At the DFT (r2SCAN) level, AgB2F8Na (#148) shows a m*_DOS (electrons) of 0.81 m_e, a conduction-band effective DOS at 300 K of 1.8e+19 per cm³, a splitting between the lowest and second-lowest conduction bands of 4.23 eV and an energy offset between the first and second valence bands of 0.00 eV.

At the DFT (r2SCAN) level, GeLa2MoO8 (#82) shows a m*_DOS (electrons) of 6.0 m_e, a conduction-band effective DOS at 300 K of 3.7e+20 per cm³, a splitting between the lowest and second-lowest conduction bands of 0.02 eV, a hole effective mass of 5.6 m_e, a DOS effective mass m*_DOS (holes) of 14 m_e and a valence band effective density of states Nv at 300 K of 1.3e+21 per cm³.

According to r2SCAN+rVV10, K2NpS4 (#139) has a m*_DOS (electrons) of 15 m_e, a conduction-band effective DOS at 300 K of 1.5e+21 per cm³, an energy difference from the first conduction band to the next with the same spin of 0.00 eV, a hole effective mass of 0.96 m_e, a DOS effective mass m*_DOS (holes) of 1.4 m_e and a valence band effective density of states Nv at 300 K of 4.1e+19 per cm³.

At the DFT (r2SCAN) level, As2FeRuV2 (#6) shows a m*_DOS (electrons) of 0.99 m_e, a conduction-band effective DOS at 300 K of 2.5e+19 per cm³, a splitting between the lowest and second-lowest conduction bands of 0.00 eV, a hole effective mass of 1.1 m_e, a DOS effective mass m*_DOS (holes) of 1.5 m_e and a valence band effective density of states Nv at 300 K of 4.4e+19 per cm³.

At the DFT (r2SCAN) level, Gd2HfO5 (Pnma) shows a m*_DOS (electrons) of 0.58 m_e, a conduction-band effective DOS at 300 K of 1.1e+19 per cm³, an energy difference from the first conduction band to the next with the same spin of 0.27 eV, a hole effective mass of 8.1 m_e, a DOS effective mass m*_DOS (holes) of 10 m_e and a valence band effective density of states Nv at 300 K of 7.9e+20 per cm³.

At the r2SCAN+rVV10 level, chalcopyrite MgSnAs2 (I-42d) shows a m*_DOS (electrons) of 0.096 m_e, a conduction-band effective DOS at 300 K of 7.4e+17 per cm³, a splitting between the lowest and second-lowest conduction bands of 0.66 eV, a hole effective mass of 0.50 m_e, a DOS effective mass m*_DOS (holes) of 0.62 m_e and a valence band effective density of states Nv at 300 K of 1.2e+19 per cm³.

At the DFT (r2SCAN) level, O6P2Pt (#53) shows a m*_DOS (electrons) of 7.1 m_e, a conduction-band effective DOS at 300 K of 4.7e+20 per cm³, a splitting between the lowest and second-lowest conduction bands of 0.00 eV, a hole effective mass of 4.3 m_e, a DOS effective mass m*_DOS (holes) of 8.7 m_e and a valence band effective density of states Nv at 300 K of 6.5e+20 per cm³.

At the r2SCAN+U level, Mg2FeTeO6 (P1) shows a m*_DOS (electrons) of 0.43 m_e, a conduction-band effective DOS at 300 K of 7.2e+18 per cm³, an energy difference from the first conduction band to the next with the same spin of 1.21 eV, a DOS effective mass m*_DOS (holes) of 26 m_e, a valence band effective density of states Nv at 300 K of 3.2e+21 per cm³ and a VB1–VB2 splitting in the spin channel of the VBM of 1.19 eV.

According to DFT (r2SCAN), Cd2O6SbTl (#146) has a m*_DOS (electrons) of 0.16 m_e, a conduction-band effective DOS at 300 K of 1.6e+18 per cm³, a splitting between the lowest and second-lowest conduction bands of 4.47 eV, a hole effective mass of 3.2 m_e, a DOS effective mass m*_DOS (holes) of 5.1 m_e and a valence band effective density of states Nv at 300 K of 2.9e+20 per cm³.

According to DFT (r2SCAN), F9K3SnZn2 (#164) has a m*_DOS (electrons) of 0.97 m_e, a conduction-band effective DOS at 300 K of 2.4e+19 per cm³, a splitting between the lowest and second-lowest conduction bands of 0.80 eV, a hole effective mass of 1.8 m_e, a DOS effective mass m*_DOS (holes) of 2.7 m_e and a valence band effective density of states Nv at 300 K of 1.1e+20 per cm³.

According to DFT (r2SCAN), O7OsPr3 (#63) has a m*_DOS (electrons) of 2.4 m_e, a conduction-band effective DOS at 300 K of 9.4e+19 per cm³, an energy difference from the first conduction band to the next with the same spin of 0.00 eV, a hole effective mass of 16 m_e, a DOS effective mass m*_DOS (holes) of 15 m_e and a valence band effective density of states Nv at 300 K of 1.5e+21 per cm³.

At the r2SCAN+rVV10 level, C4H10O6Zn (C2/c) shows a m*_DOS (electrons) of 1.5 m_e, a conduction-band effective DOS at 300 K of 4.5e+19 per cm³, a splitting between the lowest and second-lowest conduction bands of 0.09 eV, a hole effective mass of 9.6 m_e, a DOS effective mass m*_DOS (holes) of 11 m_e and a valence band effective density of states Nv at 300 K of 8.9e+20 per cm³.

According to r2SCAN+rVV10, RbTl(SeH)2 (I4/m) has a m*_DOS (electrons) of 0.25 m_e, a conduction-band effective DOS at 300 K of 3.1e+18 per cm³, a splitting between the lowest and second-lowest conduction bands of 0.83 eV, a hole effective mass of 0.77 m_e, a DOS effective mass m*_DOS (holes) of 0.72 m_e and a valence band effective density of states Nv at 300 K of 1.5e+19 per cm³.

According to r2SCAN+U, MgO10V4 (#25) has a m*_DOS (electrons) of 7.3 m_e, a conduction-band effective DOS at 300 K of 5e+20 per cm³, an energy difference from the first conduction band to the next with the same spin of 0.45 eV, a hole effective mass of 9.0 m_e, a DOS effective mass m*_DOS (holes) of 9.1 m_e and a valence band effective density of states Nv at 300 K of 6.9e+20 per cm³.

At the r2SCAN+U+rVV10 level, CeI8Mn2 (#12) shows a m*_DOS (electrons) of 21 m_e, a conduction-band effective DOS at 300 K of 2.4e+21 per cm³, an energy difference from the first conduction band to the next with the same spin of 0.05 eV, a hole effective mass of 3.2 m_e, a DOS effective mass m*_DOS (holes) of 3.7 m_e and a valence band effective density of states Nv at 300 K of 1.8e+20 per cm³.

According to r2SCAN+U, Ca2CrF8 (#2) has a m*_DOS (electrons) of 14 m_e, a conduction-band effective DOS at 300 K of 1.3e+21 per cm³, an energy difference from the first conduction band to the next with the same spin of 2.31 eV, an absolute energy difference between the majority- and minority-spin conduction band edges of 1.49 eV, a hole effective mass of 29 m_e and a DOS effective mass m*_DOS (holes) of 16 m_e.